Formula & Symmetry & System & Method & Remark & Formation energy E$_f$ [eV] \\
\hline
BiSb$_3$Te$_6$ & - & neutral Te vacancy defect (site 6 of 6) in a sheet, 20-atom supercell, elemental reference states & PBEsol+D3(BJ) & doubtful: it includes the strain energy of another functional's geometry & 1.37 \\
NbTi$_3$O$_8$ & Cmmm, no. 65 & neutral Ti vacancy defect (site 2 of 2), 24-atom supercell, elemental reference states & GGA-PBEsol & - & 9.41 \\
ordered Ge$_{0.25}$Si$_{0.75}$O$_2$ & Cmmm, no. 65 & neutral O vacancy defect (site 3 of 3), 24-atom supercell, elemental reference states & SevenNet-0+D3(BJ) (machine-learned potential) & - & 7.14 \\
BiSb$_3$Se$_3$Te$_3$ & Cm, no. 8 & neutral Se vacancy defect (site 3 of 3), 30-atom supercell, elemental reference states & PBE+D3(BJ) & - & 1.92 \\